Crystal; Space group; Case; lab value; Method; Remark; Result
PtZn7; Fm-3m; +1.5% equibiaxial strain in (110), other strain components zero; -; r²SCAN; -; computed bandgap 0.00 eV
PtTa2Te6; P-1; -; -; rMS-RPBEl; -; computed bandgap 0.00 eV
ordered AlP0.6As0.4; C2; -; -; HSE06@PBE; -; computed bandgap 2.18 eV
Y2ScHf3Ir6; Immm; -; -; r²SCAN+SOC; -; DOS within ~0.4 eV of E_F 0.571 states/eV per atom
ordered GeSe0.75Te0.25; Pm; uniaxial strain ε = -1.6% along [010]; -; HSE; -; computed direct gap E_g,dir 1.259 eV
NbVBr6; Fm-3m; -; -; GGA-PBEsol; -; total magnetic moment per atom 0.24 Bohr magnetons per atom
ordered CsCd0.5Zn0.5F3; Fm-3m; -; -; PET-MAD-S 1.6 (machine-learned potential); -; enthalpy of formation -2.78 eV/atom
Ba2Mg6Si2Ge; Amm2; -; -; r²SCAN; -; "lattice parameter along the a axis 4.609 Å; cell parameter along the b axis 14.66 Å; cell length c 8.465 Å; density 3.190 g/cm3; mean nearest-neighbor separation 2.873 Å"
VAu; P4/mmm; -; -; PET-OMat-S (machine-learned potential); without LO-TO splitting; maximum zone-center phonon frequency (no LO-TO splitting) 197 cm^-1
Ag2AlBiO4; P2/m; -; -; SevenNet-0 (machine-learned potential); -; enthalpy of formation -1.27 eV/atom
B2 nickel monoaluminide; Pm-3m; -; band gap 0 eV (CsCl structure, metallic, no gap); HISS; -; computed bandgap 0.00 eV
cadmium zirconate; Pnma; at p = 5 GPa; -; HSE; -; "lattice parameter along the a axis 5.647 Å; cell parameter along the b axis 7.960 Å; cell length c 5.478 Å; density 6.788 g/cm3; mean nearest-neighbor separation 2.116 Å; shortest O–neighbor distance in the first coordination shell 2.077 Å"
MnPd3Ni4; I4/mmm; -; -; r²SCAN; without LO-TO splitting; maximum zone-center phonon frequency (no LO-TO splitting) 259 cm^-1
Mo3Pt5; P4/mmm; -; -; optB88-vdW; -; DOS within ~0.2 eV of E_F 0.791 states/eV per atom
Sc3CoGa3Ge2; P-62m; -; -; GGA-PBEsol; -; DOS within ~0.2 eV of E_F 0.284 states/eV per atom
TiCoSi; F-43m; -; -; r²SCAN; -; cell volume per atom 14.2 Å³/atom
C32H30O8S2; P-1; at p = 1 GPa; -; r²SCAN+D3(BJ); -; computed direct gap E_g,dir 0.783 eV
MgY2Ag; P4mm; -; -; r²SCAN; -; cell volume per atom 25.7 Å³/atom
PuGa3; Pm-3m; -; -; GGA-PBEsol; -; K_0 87 GPa
ordered Hf0.5Ti0.5O2; P-421m; +1.6% equibiaxial strain in (001), other strain components zero; Hf0.5Ti0.5O2 (orthorhombic, Pbcn): optical gap 3.42 eV (film, annealed, indirect allowed transition, XPS Hf:Ti 0.38:0.62, optical absorption); HSE; -; computed bandgap 3.88 eV
Cd3STe2; Imm2; -; -; r²SCAN; -; Θ_D (elastic) 176.2 K
Fe5Ga2Si; I4/mmm; +1.5% biaxial strain in the (001) plane; -; SevenNet-0 (machine-learned potential); -; "ΔE vs. the undeformed cell 2.110 meV per atom; mean in-plane normal stress in the tension-positive convention 2.035 GPa"
AlB6As7; R3; -; -; HSE; -; computed bandgap 1.83 eV
Zn6NAsBi2; Fm-3m; -; -; GGA-PBEsol; -; DOS within ~0.2 eV of E_F 0.449 states/eV per atom